First-principles data

Compound, Case, Method, Remark, Core-level C 1s binding-energy shift (relative to C bonded to 2 H and 2 C in gaseous SiMe3(NC4H8)) [eV], Initial-state part of the C 1s shift (relative to C bonded to 2 H and 2 C in gaseous SiMe3(NC4H8)) [eV], Final-state (screening) part of the C 1s shift (relative to C bonded to 2 H and 2 C in gaseous SiMe3(NC4H8)) [eV]
α-cristobalite SiO2(101) with 4.9 single silanols per nm², "C atom (in a molecule with no bond to the surface; bonded to 2 H and 2 C; one of 2 alike) of intact adsorbed trimethyl(pyrrolidino)silane, coverage 0.61 per nm²", r²SCAN ΔSCF on r²SCAN+rVV10 geometries, not checked against measurements, -0.04, 0.53, -0.57